[ωB97M-V//PBE0-D3(BJ)] gas-phase reaction Zn(CF3)2 → Zn(CF3) + CF3 (remark: this method missed its lab check): bond dissociation enthalpy at 298 K = 300.5 kJ/mol, Gibbs energy of reaction at 298 K and 1 bar = 248 kJ/mol, Gibbs energy of reaction at 500 K and 1 bar = 210 kJ/mol, Gibbs energy of reaction at 700 K and 1 bar = 172 kJ/mol
[CCSD(T)//PBE0-D3(BJ)] the gas-phase reaction ZnMeCl → ZnCl + Me (remark: the same calculation in ωB97M-V missed its lab check): bond dissociation enthalpy at 298 K = 327.0 kJ/mol
[PBE0-D3(BJ)] gas-phase reaction SnH2(NMe3) → SnH2 + NMe3 (remark: not checked against measurements): bond dissociation enthalpy at 298 K = 102.9 kJ/mol, reaction entropy at 298 K and 1 bar = 146 J/(mol K)
[PBE0-D3(BJ)] gas-phase reaction TaMe5 → TaMe4 + Me: bond dissociation enthalpy at 298 K = 229.8 kJ/mol, reaction entropy at 298 K and 1 bar = 183 J/(mol K)
[ωB97M-V//PBE0-D3(BJ)] gas-phase reaction GeI2 → GeI + I (remark: spin-orbit coupling is treated only roughly): bond dissociation enthalpy at 298 K = 240.2 kJ/mol, Gibbs energy of reaction at 298 K and 1 bar = 206 kJ/mol, Gibbs energy of reaction at 500 K and 1 bar = 183 kJ/mol, Gibbs energy of reaction at 700 K and 1 bar = 159 kJ/mol
[ωB97M(2)//PBE0-D3(BJ)] gas-phase reaction La(NEtMe)3 → La(NEtMe)2 + NEtMe (remark: not checked against measurements): bond dissociation enthalpy at 298 K = 328.8 kJ/mol
[PBE0-D3(BJ)] the gas-phase reaction BiI2 → BiI + I (remark: not checked against measurements; spin-orbit coupling is treated only roughly): bond dissociation enthalpy at 298 K = 163.9 kJ/mol, reaction entropy at 298 K and 1 bar = 101 J/(mol K)
[CCSD(T)//PBE0-D3(BJ)] the gas-phase reaction GeCl3(StBu) → GeCl3 + StBu (remark: not checked against measurements): bond dissociation enthalpy at 298 K = 306.8 kJ/mol
[r2SCAN-D4//PBE0-D3(BJ)] the gas-phase reaction Pd(CO)3 → Pd(CO)2 + CO (remark: not checked against measurements): bond dissociation enthalpy at 298 K = 92.7 kJ/mol
[r2SCAN-D4//PBE0-D3(BJ)] gas-phase reaction NiMe2(cod) → NiMe2 + cod, cod: 1,5-cyclooctadiene (remark: not checked against measurements; a ground state's spin is unsure): bond dissociation enthalpy at 298 K = 212.5 kJ/mol
[r2SCAN-D4//PBE0-D3(BJ)] gas-phase reaction BiH2(tBu) → BiH2 + tBu (remark: not checked against measurements): bond dissociation enthalpy at 298 K = 147.8 kJ/mol
[r2SCAN-D4//PBE0-D3(BJ)] the gas-phase reaction Ti(NEt2)(OMe)3 → Ti(NEt2)(OMe)2 + OMe (remark: not checked against measurements): bond dissociation enthalpy at 298 K = 399.0 kJ/mol